{"compound": "bare Cu(111)", "system": "Cl atom (bonded to 3 Cu of the surface) of reacted SiMe2Cl2 (split into C2H6ClSi (on Cu) and Cl (on Cu)), coverage 1.14 per nm²", "method": "r2SCAN+rVV10", "remark": "other products may be lower", "shortest adsorbate–surface Cl–Cu distance [Å]": 2.38, "maximum Cl–Cu bond distance to the substrate [Å]": 2.39, "Δz above the uppermost heavy atom of the adsorbate-free surface [Å]": 1.9}